Task: estimate the r2SCAN result for an O atom (bonded to 3 In and 1 Ga; 3.09 Å from the defect) at interstitial H (charge -1; as a hydroxyl; nearest metals In at 2.5 Å, In at 2.5 Å, In at 2.8 Å, Zn at 2.8 Å and In at 3.0 Å) in amorphous InGaZnO$_4$ quenched at 270 K/ps (remark: such values missed their lab check; a learned potential made the glass; metals trap two of the electrons, and in HSE06 such forms are almost never as stable as charge +1).
Answer: C_Q(¹⁷O) -3.13 MHz and η$_Q$ 0.09

Task: estimate the LAK on r2SCAN geometries result for an O atom (bonded to 2 In, 1 Ga and 1 Zn; 2.93 Å from the defect) at an O vacancy holding one H (charge -1; as H on metal; the missing O was bonded to 1 In, 1 Ga and 2 Zn; nearest metals Zn at 2.1 Å, In at 2.3 Å, Zn at 2.3 Å, Ga at 2.5 Å and Ga at 3.4 Å) in amorphous In-Ga-Zn oxide (In:Ga:Zn = 1:1:2) (remark: such values missed their lab check; a learned potential made the glass; metals trap two of the electrons, and in HSE06 such forms are almost never as stable as charge +1; includes a lasting rearrangement of the glass).
Answer: C_Q(¹⁷O) -3.67 MHz

Task: estimate the HSE06 on r2SCAN geometries result for an O atom (bonded to 2 In and 1 Ga at 1.81 to 2.08 Å) in non-crystalline In–Ga–Zn oxide with [In]:[Ga]:[Zn] = 3:1:2 (undefected host, quenched structure no. 4) (remark: such values missed their lab check; a learned potential made the glass).
Answer: C_Q(¹⁷O) 4.59 MHz

Task: estimate the LAK on r2SCAN geometries result for an O atom (bonded to 3 In; to 4 In without the defect; 2.06 Å from the defect) at interstitial H (charge +1; as a hydroxyl; nearest metals In at 2.5 Å, Zn at 2.6 Å, In at 2.8 Å, In at 2.8 Å and Zn at 2.8 Å) in non-crystalline In–Ga–Zn oxide with [In]:[Ga]:[Zn] = 3:1:1 (remark: such values missed their lab check; a learned potential made the glass; includes a lasting rearrangement of the glass).
Answer: C_Q(¹⁷O) 2.94 MHz